decomposition of adsorbed Al(Me-amd)(C2H5) to adsorbed Al(Me-amd) and C2H5 fragments on the Al/Sc termination of Al3Sc(111), Me-amd: N,N'-dimethylacetamidinate by rev-vdW-DF2 -> TS Al···C distance (bond cleavage) 2.56 Å, rigid-slab imaginary frequency at the first-order saddle point, given as a positive number 123 1/cm, transition-state net Bader charge of the adsorbate -0.49 e, ZPE(TS) − ZPE(reactant state) -0.04 eV
reaction AlH2(EtCp)* → AlH2* + (EtCp)* on Al-terminated RuAl(100) by rev-vdW-DF2 -> TS Al···C distance (bond cleavage) 2.73 Å, rigid-slab imaginary frequency at the first-order saddle point, given as a positive number 64 1/cm, transition-state net Bader charge of the adsorbate -0.88 e, ZPE(TS) − ZPE(reactant state) -0.09 eV
the reaction Al(C2H5)2(Cp)* → Al(C2H5)2* + (Cp)* on Al/Ir-terminated IrAl(110) by rev-vdW-DF2 -> TS Al···C distance (bond cleavage) 3.39 Å, rigid-slab imaginary frequency at the first-order saddle point, given as a positive number 119 1/cm, transition-state net Bader charge of the adsorbate 0.08 e, ZPE(TS) − ZPE(reactant state) -0.06 eV
Al(CH3CH(CH2)CH3)(acac)* dissociation into Al(acac)* and CH3CH(CH2)CH3* on Al/Ni-terminated NiAl(110), acac: acetylacetonate by rev-vdW-DF2 -> TS Al···C distance (bond cleavage) 2.88 Å, rigid-slab imaginary frequency at the first-order saddle point, given as a positive number 54 1/cm, transition-state net Bader charge of the adsorbate 0.37 e, ZPE(TS) − ZPE(reactant state) 0.00 eV